Simulation summary

DFT-r2SCAN run on Li7In2 in P-3m1 finished: rigidity modulus = 12 GPa, elastic modulus = 30 GPa
DFT-r2SCAN run on LiRa3Zr5Ta3O21 in Cmc2_1 finished: rigidity modulus = 71 GPa, elastic modulus = 184 GPa
DFT-r2SCAN run on Y4GaN3 in P6_3/mmc finished: rigidity modulus = 84 GPa, elastic modulus = 205 GPa
r²SCAN+rVV10 run on HgTi5S8 in C2/m finished: rigidity modulus = 40 GPa, elastic modulus = 100 GPa
r²SCAN+U run on tetragonal germanium dioxide finished: rigidity modulus = 149 GPa, elastic modulus = 373 GPa; vs experimental value: shear modulus = 150.8 GPa (rutile structure, 298 K, isotropic average), Young's modulus = 378 GPa (tetragonal, isotropic average)
DFT-r2SCAN run on MgV4W5 in P4/mmm finished: rigidity modulus = 46 GPa, elastic modulus = 127 GPa
DFT-r2SCAN run on LuCuS2 in P3m1 finished: rigidity modulus = 40 GPa, elastic modulus = 103 GPa
DFT-r2SCAN run on Ag3Au5 in Cmmm finished: rigidity modulus = 26 GPa, elastic modulus = 73 GPa
DFT-r2SCAN run on NiIr3Si2 in P21/m finished: rigidity modulus = 98 GPa, elastic modulus = 262 GPa
r²SCAN+rVV10 run on Ga5As3S3 in Cm finished: rigidity modulus = 35 GPa, elastic modulus = 87 GPa
DFT-r2SCAN run on Nb2MnFe3 in P6_3/mmc finished: rigidity modulus = 91 GPa, elastic modulus = 230 GPa
DFT-r2SCAN run on Y5Sn3 in P6_3/mcm finished: rigidity modulus = 48 GPa, elastic modulus = 116 GPa
r²SCAN+rVV10 run on Bi2CuSe3Cl in C2/m finished: rigidity modulus = 10 GPa, elastic modulus = 29 GPa
DFT-r2SCAN run on CaZnTeS in R3m finished: rigidity modulus = 7 GPa, elastic modulus = 20 GPa
r²SCAN+U run on Ca2CoTaO6 in P2_1/m finished: rigidity modulus = 90 GPa, elastic modulus = 230 GPa
DFT-r2SCAN run on antifluorite lithium selenide finished: rigidity modulus = 29 GPa, elastic modulus = 67 GPa
DFT-r2SCAN run on Cu2MgSiTeSe3 in Cm finished: rigidity modulus = 25 GPa, elastic modulus = 66 GPa
r²SCAN+U run on Ba3Ru2O9 in C2/c finished: rigidity modulus = 31 GPa, elastic modulus = 80 GPa
r²SCAN+rVV10 run on Mg2HgSe3 in Cc finished: rigidity modulus = 15 GPa, elastic modulus = 42 GPa
DFT-r2SCAN run on Zr4BN3 in Pm-3m finished: rigidity modulus = 159 GPa, elastic modulus = 390 GPa
DFT-r2SCAN run on B2 CoGa in Pm-3m finished: rigidity modulus = 93 GPa, elastic modulus = 239 GPa
DFT-r2SCAN run on MnCr2Se2S2 in F-43m finished: rigidity modulus = 33 GPa, elastic modulus = 87 GPa
DFT-r2SCAN run on DyCo12B6 in R-3m finished: rigidity modulus = 117 GPa, elastic modulus = 298 GPa
DFT-r2SCAN run on Zr8O3N2 in R-3m finished: rigidity modulus = 56 GPa, elastic modulus = 152 GPa
r²SCAN+rVV10 run on Re2SeS3 in P-1 finished: rigidity modulus = 37 GPa, elastic modulus = 91 GPa
DFT-r2SCAN run on Gd3Ni6Si2 in Im-3m finished: rigidity modulus = 68 GPa, elastic modulus = 172 GPa
DFT-r2SCAN run on DyRu2B in Pnma finished: rigidity modulus = 88 GPa, elastic modulus = 226 GPa
r²SCAN+rVV10 run on stannite CuZn2InS4 finished: rigidity modulus = 31 GPa, elastic modulus = 82 GPa
DFT-r2SCAN run on Sc3Rh4Zn in R-3m finished: rigidity modulus = 65 GPa, elastic modulus = 172 GPa
DFT-r2SCAN run on Zr3Rh in I-42m finished: rigidity modulus = 18 GPa, elastic modulus = 50 GPa
DFT-r2SCAN run on BaCuGe in P-6m2 finished: rigidity modulus = 20 GPa, elastic modulus = 53 GPa
DFT-PBEsol run on AuCu3-type YPt3 finished: rigidity modulus = 84 GPa, elastic modulus = 220 GPa